## ordered W0.5Mo0.5S2 (space group P-6m2)
SCAN results
remark: doubtful: it includes the strain energy of another functional's geometry
formation energy: -0.91 eV per atom

## ordered Hf0.5Zr0.5NbO4 (space group P2)
MACE-MPA-0 (machine-learned potential) results
formation energy: -3.05 eV per atom

## PbSn4S5 (space group I4/mmm)
r2SCAN+rVV10 results
remark: doubtful: it includes the strain energy of another functional's geometry
formation energy: -0.52 eV per atom

## rhombohedral BaTiO3 (space group R3m)
SevenNet-0 (machine-learned potential) results
formation energy: -3.14 eV per atom
experiment: BaTiO3 (P4mm): formation enthalpy -1659.8 kJ/mol (298 K)

## Rb2Bi2Co2O7 (space group C2/m)
PBE+U results
formation energy: -1.54 eV per atom

## Sc2GeSiO7 (space group Cm)
revPBE results
remark: doubtful: it includes the strain energy of another functional's geometry
formation energy: -2.66 eV per atom

## La2CdTe4 (space group I-42d)
PBE results
formation energy: -1.16 eV per atom

## NdFeS3 (space group Pm-3m)
r2SCAN results
remark: doubtful: it includes the strain energy of another functional's geometry
formation energy: -1.08 eV per atom

## GeHfO4 (space group P-4m2)
PBE results
formation energy: -2.31 eV per atom

## geikielite (MgTiO3) (space group R-3)
LDA results
remark: doubtful: it includes the strain energy of another functional's geometry
formation energy: -3.24 eV per atom
experiment: formation enthalpy -375.8 kcal/mol (geikielite)

## CoRhRuTa (space group Pmmm)
PBE results
remark: doubtful: it includes the strain energy of another functional's geometry
formation energy: -0.30 eV per atom

## Hf2O8TiV (space group P2)
RPBE results
remark: doubtful: it includes the strain energy of another functional's geometry
formation energy: -2.95 eV per atom

## GeO4Zr (space group P4/mmm)
PBE results
remark: doubtful: it includes the strain energy of another functional's geometry
formation energy: -2.07 eV per atom

## Pd3Rb2Se4 (space group Fddd)
rev-vdW-DF2 results
formation energy: -0.67 eV per atom

## Au2O4Sr (space group I41/a)
MACE-MPA-0 (machine-learned potential) results
formation energy: -1.21 eV per atom

## Al2MgO6Zr (space group P4/mmm)
MACE-MPA-0+D3(BJ) (machine-learned potential) results
formation energy: -2.88 eV per atom

## ordered Ba0.5Sr0.5Zr0.5Ti0.5O3 (space group Pmmm)
LAK results
remark: doubtful: it includes the strain energy of another functional's geometry
formation energy: -3.55 eV per atom

## ZnSc2TiO6 (space group R3)
RPBE results
formation energy: -2.98 eV per atom

## Hf2IrSi4Zr (space group Pm)
PBEsol results
formation energy: -0.71 eV per atom

## Cd6STe5 (space group Cm)
PBE results
formation energy: -0.47 eV per atom

## PbSn (space group Pm-3m)
PBEsol results
formation energy: 0.03 eV per atom

## Ni2PtRu2Si10 (space group R3m)
PBEsol results
formation energy: -0.44 eV per atom

## SiSeI2 (space group C2/m)
PBE results
remark: doubtful: it includes the strain energy of another functional's geometry
formation energy: -0.02 eV per atom

## ordered Hf0.25Ti0.75Si (space group Pm)
PET-OMat-S (machine-learned potential) results
formation energy: -0.77 eV per atom